* A15 Zr3Au, neutral V_{Zr} defect, 32-atom simulation cell, Zr-rich chemical potentials: PBE defect formation enthalpy ΔH_f 2.23 eV